DFT results

ThOTe (001) (P4/nmm) on InP (100) (F$\bar{4}$3m) by r2SCAN+rVV10 with HSE06 band edges => valence band lineup (ThOTe measured from InP) -0.35 eV, conduction band lineup (ThOTe measured from InP) -1.19 eV
Pd substituting for Co at the sevenfold-coordinated CoSi$_{2}$(001)/Si(001) interface, 0.84·10¹⁴ at./cm² by DFT (r2SCAN) (remark: an idealized interface; this method failed its lab check) => change in electron barrier height upon doping -0.03 eV
Ni$_{3}$Si (100) (Pm$\bar{3}$m)/Cu$_{2}$WS$_{4}$ (001) (I$\bar{4}$2m) stack by r2SCAN+rVV10 (remark: this method failed a lab check: work of separation) => work of interfacial separation 2.01 J/m^2
MoSi$_{2}$ (001) (I4/mmm)/SrSiO$_{3}$ (11$\bar{1}$) (C2/c) stack by r2SCAN+rVV10 (remark: this method failed a lab check: work of separation) => work of interfacial separation 0.86 J/m^2
In (101)/GaN (10$\bar{1}$0) stack by r2SCAN+rVV10 => interfacial distance 2.29 angstrom
ZnSeTe (Te fraction 0.4375)/In$_{0.5625}$Al$_{0.4375}$As$_{0.5625}$P$_{0.4375}$ heterojunction, coherently strained to (110)-oriented In$_{0.375}$Ga$_{0.625}$As by HSE06 + spin-orbit coupling => valence band lineup (ZnSe$_{0.5625}$Te$_{0.4375}$ measured from In$_{0.5625}$Al$_{0.4375}$As$_{0.5625}$P$_{0.4375}$) -0.029 eV, computed band gap E$_{g}$ of ZnSe$_{0.5625}$Te$_{0.4375}$ 1.928 eV, computed band gap E$_{g}$ of In$_{0.5625}$Al$_{0.4375}$As$_{0.5625}$P$_{0.4375}$ 1.734 eV
CdSnP$_{2}$ (100) (I$\bar{4}$2d) on InP (100) (F$\bar{4}$3m), lattice match 2 by r2SCAN+rVV10 with HSE06 band edges (remark: not checked against measurements) => valence band lineup (CdSnP$_{2}$ measured from InP) 0.06 eV, conduction band lineup (CdSnP$_{2}$ measured from InP) -0.12 eV
Li (110)/C-terminated WC (0001) stack by r2SCAN+rVV10 => work of separation (WoS) 4.04 J/m^2, metal–substrate work of adhesion W$_{a}$ (not exceeding 2σ_metal) 1.10 J/m^2, Young–Dupré contact angle 0 degrees, interfacial distance 1.18 angstrom
P-6m2 ZrTe(10-10) on Cmcm Sr2Ta2O7(010) by r2SCAN+rVV10 with HSE06 band edges (remark: this method failed a lab check: a barrier's change between two metals on one substrate) => Schottky barrier Φ$_{n}$ 1.43 eV, Schottky barrier Φ$_{p}$ 2.93 eV
I-42d CuInS2(110) on F-43m GaAs(110) by r2SCAN+rVV10 with HSE06 band edges => valence band lineup (CuInS$_{2}$ measured from GaAs) -0.54 eV, conduction band lineup (CuInS$_{2}$ measured from GaAs) -0.66 eV
a-SiO$_{2}$/largely crystalline HfO$_{2}$ with a layer of (La,Al)O$_{x}$, La:Al = 75:25 by r2SCAN with HSE06's opening (remark: a learned potential made the glass) => computed E$_{g}$(slab) 4.961 eV
Na$_{2}$S$_{5}$ (110) (Pnma)/ZnRh$_{2}$O$_{4}$ (110) (Fd$\bar{3}$m) stack by r2SCAN+rVV10 => work of interfacial separation 1.79 J/m^2, minimum distance across the interface d$_{min}$ 2.21 angstrom, interfacial dipole -0.83 eV
CoGe$_{2}$ (110) (Cmce)/ZnO (10$\bar{1}$0) (P6$_{3}$mc) stack by r2SCAN+rVV10 (remark: this method failed a lab check: work of separation) => work of interfacial separation 1.40 J/m^2
CoPt (001) (P4/mmm)/Ca$_{3}$WO$_{6}$ (010) (P2$_{1}$/c) interface by r2SCAN+rVV10 with HSE06 band edges (remark: this method failed a lab check: a barrier's change between two metals on one substrate) => Schottky barrier Φ$_{n}$ 0.78 eV, Schottky barrier Φ$_{p}$ 3.84 eV
1L MoSSe (S side down) contacted by Ir (111) by r2SCAN+rVV10 with HSE06 band edges (remark: this method failed a lab check: a barrier's change between two contacts, against spectra) => Schottky barrier Φ$_{n}$ 0.726 eV, Schottky barrier Φ$_{p}$ 1.222 eV
ScCo on AlN(000-1) by DFT (r2SCAN) => interfacial energy σ 1.91 J/m^2